According to HSE06 on r2SCAN geometries, a Ga atom (bonded to 4 O; 3.05 Å from the defect) at interstitial H (charge -1; as H on metal; nearest metals In at 1.8 Å, In at 2.0 Å, Ga at 3.0 Å, Ga at 3.0 Å and In at 3.1 Å) in non-crystalline InGaZnO4 (remark: such values missed their lab check; a learned potential made the glass; usually not the lowest form at this charge; includes a lasting rearrangement of the glass) has a ⁷¹Ga C_Q of 20.9 MHz.
At the optB86b-vdW on r2SCAN geometries level, silver on the titanium site (Ag_Ti) in tetragonal dititanium nitride [P4_2/mnm, #136] (chemical potentials bounded by the elemental phases or spontaneous vacancy formation, competing compounds not considered) (remark: not checked against measurements) shows an E_sol(Ag), Ti-rich, μ_Ag = E_bulk(Ag) of 4.12 eV and an E_sol(Ag), N-rich, μ_Ag = E_bulk(Ag) of 1.94 eV.
According to DFT-r2SCAN, an extra Mo atom in amorphous SiO2 (charge 0, mean over cells) (remark: a learned potential made the glass; an electronic state is unsure; charge or spin leaves the guest in some cells) has a Bader charge of Mo at the migration saddle point of 0.53 e, a net spin moment at the migration saddle point of 5 μ_B, a nearest-neighbour distance of Mo at the migration saddle point of 2.29 angstrom and an elastic strain energy of the glass network at the migration transition state of 0.99 eV.
According to transition-state theory on HSE06-D3(BJ)//r2SCAN+rVV10, the reaction [CHO2]* + Mo(CO)6 → [CHO2]Mo(CO)5* + CO at a full inhibitor layer of HCOOH (bound by HCOOH + NH2* → CHO2* + NH3; 4.3 per nm²), less one molecule per cell, on amorphous Si3N4 with surface densities of 4.3 NH2 and 4.3 NH per nm² (A = 1.16 nm², P = 10 Pa) (remark: not checked against measurements; its edge-sharing tetrahedra may be unusually reactive; one patch of a glass that a learned potential made; the slab has a lower form; with estimated vibrations) has an Arrhenius activation energy for reaction from the adsorbed state (250 °C) of 1.28 eV, a log10(k/s⁻¹) from the adsorbed state at 250 °C of 0.9, a log10 kr (reverse reaction, kr in s⁻¹) at 250 °C of 6.9, an Arrhenius activation energy for product desorption into the gas phase at 250 °C of 0.16 eV, a 250 °C desorption rate constant of the gaseous product, as log10(k/s⁻¹) of 12.9 and a log10 of the reaction probability per surface collision at 250 °C of -9.9.
According to transition-state theory on ωB97M-V//r2SCAN+rVV10, the reaction Ga(CH3)2* → GaCH3* + CH3* (decomposition of an adsorbed fragment; the group's CH3 moves to a surface Ga atom that is two bonds from its site, and its Ga atom bonds to a surface As atom that is bonded to its site) at a threefold atom at the trench's edge and the dimer atom that it bears (Ga-CH3 and As-Ga(CH3)2) on otherwise clean GaAs(001)-β2(2×4) (2.55 nm² cell) (remark: r2SCAN+rVV10 missed its lab check on barriers; the surface rearranged as it relaxed) has a log10(k/s⁻¹) at 400 °C of 2.8, a log10(k/s⁻¹) at 550 °C of 4.6 and a log10(k/s⁻¹) at 700 °C of 5.8.
According to RPBE//rev-vdW-DF2, SiCl2OCH(CH3)2* dissociation to CH3CH(CH3)O* and SiCl2* on the silicon-terminated (021) surface of C49-phase TiSi2 (a < c < b setting) (remark: not checked against measurements) has a reaction energy relative to isolated adsorbed species, without coadsorbate interactions of -0.37 eV.
At the r2SCAN+rVV10//rev-vdW-DF2 level, WOCl adsorbed on W(110) (remark: the same calculation in rev-vdW-DF2 missed its lab check on binding energies) shows an adsorption Gibbs free energy ΔG_ads(T, p) at T = 200 °C and p = 10 Pa, harmonic approximation of -5.25 eV, an adsorption Gibbs free energy ΔG_ads(T, p) at T = 300 °C and p = 10 Pa, harmonic approximation of -4.95 eV and an adsorption Gibbs free energy ΔG_ads(T, p) at T = 400 °C and p = 10 Pa, harmonic approximation of -4.65 eV.
According to DFT-PBEsol, spinel Zr2CuS4 (relaxed using the r2SCAN functional) has an average carrier speed at the Fermi level of 4.52 ×10⁵ m/s.
According to RPBE//rev-vdW-DF2, an adlayer of atomic Si on Mo/Si-terminated tetragonal MoSi2(110) (1.25 nm² cell) (remark: not checked against measurements; lies above a mixture of thinner and denser layers in rev-vdW-DF2) has a mean formation energy per adsorbate at 5.6 per nm², against SiH4(g) and H2(g) of -0.15 eV and a mean formation energy per adsorbate at 8.0 per nm², against SiH4(g) and H2(g) of -0.13 eV.
According to DFT-HSE06, oxygen-vacancy–hydrogen complex near the interface of an amorphous HfO2 film on amorphous InGaZn4O7 (in the amorphous InGaZn4O7, 0.9 Å away from interface 2) (remark: one site in one model; shallow levels aren't counted; the passivant doesn't stay bonded at the defect; a nearby site is lower; a lower state of another sort isn't counted; includes a wider rearrangement of the stack; its depth differs with its charge) has a q(EF = E_VBM), a-InGaZn4O7 of 3 e and a stable charge state at the CBM of amorphous InGaZn4O7 of 2 e.
According to rev-vdW-DF2, Ni_3 supported on CH3-passivated Si(111), every top-layer Si atom capped by a single CH3 (most favorable adsorption geometry found, cluster unreacted with the surface) (remark: the same calculation in r2SCAN+rVV10 missed its lab check; an atom lies within the surface; may include a change of the surface itself; the flat form isn't level) has a ΔE for detaching one adatom to infinite separation on the surface of 1.91 eV.
At the r2SCAN ΔSCF on r2SCAN+rVV10 geometries level, a C atom (bonded to 3 H and C) of intact adsorbed BuOH on bare Mo(110) (coverage 0.89 per nm²) (remark: not checked against measurements) shows an initial-state part of the C 1s shift (relative to C bonded to 3 H and C in gaseous BuOH, after adding the adsorbate-free surface's work function) of 1.16 eV.